Simulation summary

DFT (r2SCAN) predicts that SrLa3Cu4O12 [Im-3] has a density ρ of 6.98 g cm⁻³, an E_coh of 5.26 eV atom⁻¹ and a DOS(EF) of 0.196 per eV per atom.
DFT-PBE predicts that NiPdPt [Pmmm] has a maximum atomic magnetic moment μ_max of 0.86 μ_B, a saturation magnetic polarisation Js of 0.40 T, an absolute spin polarisation at the Fermi level of 60 % and a ferromagnetic stabilization energy relative to the lowest competing magnetic order of 54 meV per magnetic atom.
DFT (r2SCAN) gives NbMoO5 [P-1] a maximum atomic magnetic moment μ_max of 0.39 μ_B and a saturation magnetic polarisation Js of 0.12 T.
DFT-PBE predicts that RhSb2 [Pnnm] has a theoretical Eg of 0.00 eV.
DFT (r2SCAN) predicts that ordered VSe0.25S0.75 [Pmm2] has a ΔEf of -1.24 eV atom⁻¹.
DFT (r2SCAN) predicts that Fe2CoAs [F-43m] has a density ρ of 8.77 g cm⁻³, a decomposition energy ΔEd (compound minus competing phases) of 167 meV per atom, an E_coh of 4.25 eV atom⁻¹ and a DOS(EF) of 0.34 per eV per atom.
derived from the filling of voids (a learned potential's choice of filling) gives Y4Ga3 [P4/mmm] (element: Li) a theoretical specific capacity for lithium insertion of 47 mAh/g.
rev-vdW-DF2 predicts that As2O2S [Pmn21] has a volume per atom of 18.7 Å3/atom.
DFT (r2SCAN) gives K2NaAuH5 [I4/mcm] a density ρ of 3.28 g cm⁻³, an E_coh of 2.14 eV atom⁻¹ and a DOS(EF) of 0.163 per eV per atom.
DFT (r2SCAN) predicts that NaSr4Sb3O12 [P21/c] has a theoretical Eg of 3.06 eV.
r2SCAN+rVV10 predicts that SnCl2 [P21/c] has a frequency of the lowest Γ-point optical mode of 32 cm-1 and a highest zone-centre vibrational frequency including the LO shift of 269 cm-1.
PBEsol+DMFT at 600 K, paramagnetic gives LiNbO3-type FeScO3 [R3c] (double counting: following, kelvin: 600) a DMFT gap in the paramagnetic phase of 3.6 eV, a largest screened local moment along one axis from paramagnetic DMFT of 4.7 μ_B and a maximum DMFT instantaneous local moment √⟨m_z²⟩ of 4.72 μ_B.
As measured, Ho2O3 (Ia-3) has a density of 8.41 g/cm³. optB86b-vdW gives Ho2O3 [R-3c] a density ρ of 8.80 g cm⁻³.
DFT (r2SCAN) predicts that SrTiF6 [R-3] has a density ρ of 2.82 g cm⁻³ and an E_coh of 5.38 eV atom⁻¹.
DFT (r2SCAN) predicts that LiCu5Si2 [Pmm2] has a ΔEf of -0.12 eV atom⁻¹.
r2SCAN+rVV10 gives FeZrO3 [R-3] a density ρ of 5.58 g cm⁻³, a decomposition energy ΔEd (compound minus competing phases) of 178 meV per atom and an E_coh of 6.58 eV atom⁻¹.